DFT results

We ran r²SCAN on the (203) facet of tetragonal CuMnBaAs$_{2}$ (space group P4/nmm, No. 129) and found that its surface formation energy is 0.7 J/m2. We ran r²SCAN on the (110) facet of B20 RhSi (space group P2$_{1}$3, No. 198) and found that its surface formation energy is 1.6 J/m2. We ran r²SCAN on the (0001) surface of DyPt4In4 (space group P63/mmc) and found that its surface formation energy is 1.0 J/m2. We ran r²SCAN+rVV10 on the (110) surface of Ac3InS6 (space group Cmc21) and found that its surface formation energy is 0.7 J/m2. We ran r²SCAN on the (150) facet of orthorhombic Al$_{2}$AgLa (space group Cmcm, No. 63) and found that its surface formation energy is 1.0 J/m2. We ran r²SCAN on the (111) facet of tetragonal IrFe$_{2}$B$_{2}$ (space group P4/mbm, No. 127) and found that its surface formation energy is 2.2 J/m2. When the (010) surface of Ba2ZnAs2 (space group Ibam) is calculated with r²SCAN, the surface formation energy is 0.4 J/m2. When the (10-17) surface of GdAgSe2 (space group R-3m) is calculated with r²SCAN, the surface formation energy is 0.4 J/m2. When the (111) facet of L12 Pt$_{3}$Y is calculated with r²SCAN, the surface formation energy is 1.7 J/m2. We ran PBEsol on the (100) facet of D0a Pt$_{3}$Nb and found that its surface formation energy is 2.1 J/m2. When the (0001) facet of rhombohedral Co$_{2}$Fe$_{7}$Lu$_{3}$ (space group R$\bar{3}$m, No. 166) (another cut) is calculated with r²SCAN, the surface formation energy is 2.0 J/m2. When the (10$\bar{2}$) facet of monoclinic Hg$_{2}$Mg$_{3}$Se$_{5}$ (space group C2, No. 5) is calculated with r²SCAN+rVV10, the surface formation energy is 0.5 J/m2. We ran r²SCAN on the (211) facet of tetragonal Ga$_{2}$Pt$_{4}$Ca (space group I4/mmm, No. 139) and found that its surface formation energy is 1.0 J/m2. We ran r²SCAN+rVV10 on the (0001) facet of hexagonal Be$_{2}$Ti (space group P6/mmm, No. 191) and found that its surface formation energy is 2.7 J/m2. We ran r²SCAN+rVV10 on the (20$\bar{2}$1) facet of WC-type NbN and found that its surface formation energy is 3.3 J/m2. We ran LDA on the (0001) facet of hexagonal AlTa$_{2}$C (space group P6$_{3}$/mmc, No. 194) and found that its surface formation energy is 2.7 J/m2. When the (0001) facet of hexagonal Sn$_{3}$Rh$_{2}$ (space group P6$_{3}$/mmc, No. 194) is calculated with r²SCAN, the surface formation energy is 0.8 J/m2. We ran r²SCAN on the (112) facet of tetragonal GaNi$_{4}$Fe$_{3}$ (space group I4/mmm, No. 139) and found that its surface formation energy is 2.2 J/m2. We ran r²SCAN on the (114) facet of tetragonal Cd$_{8}$Hg$_{15}$Mg$_{8}$BaS$_{32}$ (space group I$\bar{4}$, No. 82) (remark: perhaps lowered by a distortion) and found that its surface formation energy is 0.4 J/m2. We ran r²SCAN+rVV10 on the (110) facet of cubic HgY (space group Pm$\bar{3}$m, No. 221) and found that its surface formation energy is 1.2 J/m2. We ran r²SCAN on the (123) facet of orthorhombic OsMo$_{5}$Nb$_{6}$ (space group Immm, No. 71) and found that its surface formation energy is 2.8 J/m2. When the (11$\bar{2}$) facet of monoclinic Sr$_{2}$SiS$_{4}$ (space group P2$_{1}$/m, No. 11) is calculated with r²SCAN, the surface formation energy is 0.4 J/m2. When the (120) surface of Cu2InGaTe2Se2 (space group C2) is calculated with r²SCAN+rVV10, the surface formation energy is 0.5 J/m2. We ran r²SCAN on the (111) facet of orthorhombic CoVZr (space group Amm2, No. 38) and found that its surface formation energy is 2.3 J/m2. We ran r²SCAN+rVV10 on the (110) facet of antiperovskite AlTb$_{3}$C and found that its surface formation energy is 1.4 J/m2. When the (02$\bar{2}$1) facet of rhombohedral Al$_{2}$Sr$_{3}$O$_{6}$ (space group R32, No. 155) is calculated with r²SCAN, the surface formation energy is 1.2 J/m2. When the (20-21) surface of WRh3 (space group P63/mmc) is calculated with r²SCAN, the surface formation energy is 2.8 J/m2. When the (1$\bar{1}$0) facet of triclinic HgTeO$_{3}$ (space group P$\bar{1}$, No. 2) is calculated with r²SCAN, the surface formation energy is 0.3 J/m2. When the (210) facet of orthorhombic NiScB$_{2}$ (space group Pnma, No. 62) (no spin) is calculated with r²SCAN, the surface formation energy is 2.2 J/m2. We ran r²SCAN on the (10$\bar{1}$) facet of monoclinic NiSr$_{8}$Ba$_{7}$O$_{16}$ (space group C2/m, No. 12) (remark: perhaps lowered by a distortion) and found that its surface formation energy is 0.4 J/m2. When the (110) facet of tetragonal AuNiHf (space group I4mm, No. 107) (no spin) is calculated with r²SCAN, the surface formation energy is 1.6 J/m2. When the (100) facet of orthorhombic BeGd$_{2}$SrO$_{5}$ (space group Pnma, No. 62) is calculated with r²SCAN, the surface formation energy is 1.1 J/m2.